Rb$_{2}$PdH$_{4}$ (P4$_{2}$/mnm) by r²SCAN -> E$_{form}$ -0.35 eV atom⁻¹
stannite-type copper cadmium tin selenide, manganese at the copper position (Mn$_\text{Cu}$), 10% Mn doping by DFT-LDA (remark: doubtful: the moment doesn't fit the electron count, so bands are partly filled on this k-mesh) -> total magnetization of the cell 4.491 μ_B, max. atomic spin moment m$_{s}$ 4.531 μ_B
Au$_{2}$Sn$_{3}$ (R$\bar{3}$c) by HSE -> DOS near E$_{F}$ (about ±0.4 eV) 0.373 states/eV per atom
Co$_{3}$Ni$_{5}$ (P2/m) by GGA-PBEsol -> E$_{form}$ 0.00 eV atom⁻¹
Mn$_{3}$Fe$_{2}$Co$_{2}$ (R$\bar{3}$m) by HSE -> DOS near E$_{F}$ (about ±0.2 eV) 1.074 states/eV per atom
L10 CoNi (P4/mmm) by mBEEF -> magnetization M 1.26 μ_B/atom; vs measured: Co0.5Ni0.5 (alloy, Fm-3m): saturation moment per atom 1.14 μB
TiTaSi (P4/nmm) by DFT-LDA (remark: doubtful: it includes the strain energy of another functional's geometry) -> E$_{form}$ -0.63 eV atom⁻¹
Sc$_{4}$Ir$_{2}$PdZn (R$\bar{3}$m), silver at the zinc position (Ag$_\text{Zn}$), 1-in-4 replacement by PET-OMAD-S (machine-learned potential) -> substitutional energy 0.28 eV
Ti$_{4}$CuAg$_{5}$ (Amm2) by HISS (remark: doubtful) -> volume 17.3 Å^3/atom
Zr$_{3}$GeO (Cmcm), (110) surface plane, 6.7 Å thick by r²SCAN -> DOS near E$_{F}$ (about ±0.2 eV) 0.807 states/eV per atom
NbMoSi (Pnma) by r²SCAN -> DOS near E$_{F}$ (about ±0.4 eV) 0.641 states/eV per atom
Ti$_{2}$TaZn$_{6}$ (P6/mmm), (10$\bar{1}$0) surface plane, 18.9 Å thick by r²SCAN+SOC -> surface formation energy 1.79 J/m2
Hf2Zr2Se4Te3S (Cm) by vdW-DF-cx -> DOS near E$_{F}$ (about ±0.4 eV) 0.217 states/eV per atom
AlB2-type tantalum diboride, (11$\bar{2}$0) surface plane, 6.2 Å thick by GGA-PBEsol -> surface formation energy 2.71 J/m2
VCl$_{3}$ (vanadium(III) chloride) (P$\bar{3}$1m), atomically thin sheet, 1L nanosheet by DFT-LDA (remark: doubtful: it includes the strain energy of another functional's geometry) -> E$_{form}$ -1.36 eV atom⁻¹
Mg$_{4}$NbRh$_{5}$ (P4/mmm), (101) surface plane, 12.2 Å thick by GGA-PBEsol -> DOS near E$_{F}$ (about ±0.2 eV) 0.676 states/eV per atom
Si$_{3}$Ge$_{5}$ (Cm) by GGA-PBEsol -> alloy formation energy referenced to the P63/mmc phases of silicon and germanium 12.19 meV atom⁻¹
ZrS$_{3}$ (zirconium trisulfide) (P2$_{1}$/m), zinc at the zirconium position (Zn$_\text{Zr}$), 1-in-8 replacement by HSE -> calculated width of the largest electronic gap close to E$_{F}$ 1.148 eV, calculated HOMO-LUMO energy gap ΔE$_{HL}$ 1.148 eV; vs measured: undoped ZrS3 (monoclinic, P21/m): optical gap 2.17 eV (single crystal, optical transmission)
WVO4 (I41md) by PBEsol+DMFT -> max. long-lived d moment (PM state) 0.433 μ_B, largest instantaneous d-shell magnetic moment 1.601 μ_B
MgPb$_{3}$S$_{2}$Se$_{2}$ (Pmm2), neutral missing lead atom (v$_\text{Pb}$) (site 1 of 3), 32-atom simulation cell, with respect to the elemental phases by DFT-LDA (remark: doubtful: it includes the strain energy of another functional's geometry) -> energy of formation 2.66 eV
ScPt$_{5}$Zn$_{4}$ (P4/mmm) by GGA-PBEsol -> DOS near E$_{F}$ (about ±0.2 eV) 0.321 states/eV per atom, G$_{Hill}$ 73.59 GPa, modulus of elasticity (Hill average) 195.8 GPa, elastic constant C$_{11}$ 304.8 GPa, elastic constant C$_{12}$ 114.1 GPa, elastic constant C$_{13}$ 163.6 GPa
TaNbAsP (Cc), germanium at the arsenic position (Ge$_\text{As}$) (site 1 of 2), 1-in-8 replacement by r²SCAN -> substitutional energy 1.13 eV
BaAgO$_{2}$ (P4/mmm), neutral missing barium atom (v$_\text{Ba}$), 32 atoms/cell by WC -> DOS near E$_{F}$ (about ±0.4 eV) 0.665 states/eV per atom
NbAu$_{2}$ (P6/mmm), silver at the niobium position (Ag$_\text{Nb}$), 1-in-9 replacement by HSE -> DOS near E$_{F}$ (about ±0.4 eV) 0.318 states/eV per atom